Computed values

We ran r2SCAN+rVV10 on an isolated slab of 4 cation layers cleaved from bulk rutile TiO2 (P42/mnm) along the (110) plane (2×1 slab model with a 38 Å² cross section, 2 HCl added to each of its two faces) (remark: not checked against measurements) and found that its mean cation Bader charge in cation layer 1 (counted from the surface, mean of both faces) is 2.32 e and its mean cation Bader charge in cation layer 2 (counted from the surface, mean of both faces) is 2.36 e. We ran r2SCAN+rVV10 on an unsupported (112) nanosheet comprising 8 cationic layers of t-ZrO2 (P42/nmc) (Miller indices refer to a 3.6 × 3.6 × 5.2 Å cell, 1×2 supercell, clean surfaces) (remark: not checked against measurements; it may have no barrier to the lower form; only metastable) and found that its mean cation Bader charge in cation layer 1 (counted from the face with the higher vacuum level) is 2.60 e, its mean cation Bader charge in cation layer 2 (counted from the face with the higher vacuum level) is 2.65 e, its mean cation Bader charge in cation layer 3 (counted from the face with the higher vacuum level) is 2.69 e, its mean cation Bader charge in cation layer 4 (counted from the face with the higher vacuum level) is 2.69 e, its mean cation Bader charge in cation layer 5 (counted from the face with the higher vacuum level) is 2.68 e and its mean cation Bader charge in cation layer 6 (counted from the face with the higher vacuum level) is 2.69 e. We ran r2SCAN+rVV10 on a freestanding (111)-oriented Hf0.5Zr0.5O2 thin film 5 cation layers thick, cut from the ferroelectric orthorhombic Pca2_1 phase (polar axis c, Hf and Zr in alternate planes, at -3% biaxial strain, bare, faces named by its polarization as cut) (remark: not checked against measurements; the film left that phase as it relaxed, and what it became depends on the search) and found that its mean cation Bader charge in cation layer 1 (counted from the polarization's positive face) is 2.67 e, its mean cation Bader charge in cation layer 2 (counted from the polarization's positive face) is 2.68 e, its mean cation Bader charge in cation layer 3 (counted from the polarization's positive face) is 2.68 e, its mean cation Bader charge in cation layer 4 (counted from the polarization's positive face) is 2.68 e and its mean cation Bader charge in cation layer 5 (counted from the polarization's positive face) is 2.67 e. When an unsupported (11-20) slab of corundum-type α-Al2O3 (space group R-3c) containing 6 cation layers (both surfaces with 1 × (2 F in place of one O) per 36 Å² cell each, indexed to a 4.8 Å × 4.8 Å × 13.0 Å cell) is calculated with r2SCAN+rVV10 (remark: not checked against measurements), the mean cation Bader charge in cation layer 1 (counted from the surface, mean of both faces) is 2.52 e, the mean cation Bader charge in cation layer 2 (counted from the surface, mean of both faces) is 2.52 e and the mean cation Bader charge in cation layer 3 (counted from the surface, mean of both faces) is 2.52 e. When an unsupported (11-20) slab of corundum-type α-Ga2O3 (space group R-3c) containing 2 cation layers (pristine surface, indexed using lattice parameters 5.0, 5.0 and 13.4 Å) is calculated with r2SCAN+rVV10 (remark: not checked against measurements; it may have no barrier to the lower form; only metastable), the mean cation Bader charge in cation layer 1 (counted from the surface, mean of both faces) is 1.91 e. We ran r2SCAN+rVV10 on a freestanding (101)-oriented HfO2 thin film 12 cation layers thick, cut from the ferroelectric orthorhombic Pca2_1 phase (c as the polar axis, unpassivated) (remark: not checked against measurements; it may have no barrier to the lower form; only metastable) and found that its mean cation Bader charge in cation layer 1 (counted from the polarization's positive face) is 2.57 e, its mean cation Bader charge in cation layer 2 (counted from the polarization's positive face) is 2.64 e, its mean cation Bader charge in cation layer 3 (counted from the polarization's positive face) is 2.66 e, its mean cation Bader charge in cation layer 4 (counted from the polarization's positive face) is 2.66 e, its mean cation Bader charge in cation layer 5 (counted from the polarization's positive face) is 2.66 e and its mean cation Bader charge in cation layer 6 (counted from the polarization's positive face) is 2.66 e. We ran r2SCAN+rVV10 on an isolated slab of 4 cation layers cleaved from bulk rutile GeO2 (P42/mnm) along the (110) plane (2×1 slab model with a 36 Å² cross section, 1 H2O added to each of its two faces) (remark: not checked against measurements) and found that its mean cation Bader charge in cation layer 1 (counted from the surface, mean of both faces) is 2.54 e and its mean cation Bader charge in cation layer 2 (counted from the surface, mean of both faces) is 2.59 e. When an isolated slab of 8 cation layers cleaved from bulk rutile SnO2 (P42/mnm) along the (100) plane (pristine surface) is calculated with r2SCAN+rVV10 (remark: not checked against measurements), the mean cation Bader charge in cation layer 1 (counted from the surface, mean of both faces) is 2.45 e, the mean cation Bader charge in cation layer 2 (counted from the surface, mean of both faces) is 2.59 e, the mean cation Bader charge in cation layer 3 (counted from the surface, mean of both faces) is 2.60 e and the mean cation Bader charge in cation layer 4 (counted from the surface, mean of both faces) is 2.60 e. When a free-standing (110) film of 8 cation layers cut from zinc blende (F-43m) GaN (pristine surface, indexed using lattice parameters 4.5, 4.5 and 4.5 Å) is calculated with r2SCAN+rVV10 (remark: not checked against measurements), the mean cation Bader charge in cation layer 1 (counted from the surface, mean of both faces) is 1.52 e, the mean cation Bader charge in cation layer 2 (counted from the surface, mean of both faces) is 1.60 e, the mean cation Bader charge in cation layer 3 (counted from the surface, mean of both faces) is 1.60 e and the mean cation Bader charge in cation layer 4 (counted from the surface, mean of both faces) is 1.61 e.